First-principles data

Y2Se3 (R-3c) / DFT (LDA) / average electron effective mass 0.86 m0
YAgSe2 (P-421m) / DFT (r2SCAN) / average electron effective mass 0.39 m0
GaAsO4 (Cmmm, orthorhombic) / TASK / average electron effective mass 0.29 m0
ordered In0.25Ga0.75BiS (P1, triclinic) / HSE06+D3(BJ) / average electron effective mass 0.32 m0
MgBeZnTe3 (P3m1) / DFT (PBEsol) / average electron effective mass 0.14 m0
Mg2SrPAs (P3m1, trigonal) / DFT (PBEsol) / average electron effective mass 0.37 m0
Bi2Au3Na2Cs (R-3m, rhombohedral) / optPBE-vdW (remark: doubtful: it relaxed to a cell whose proportions differ from the given one's by over 8%) / average electron effective mass 0.16 m0
RbCsSeF6 (P3m1, trigonal) / hybrid DFT (HSE06) / average electron effective mass 1.51 m0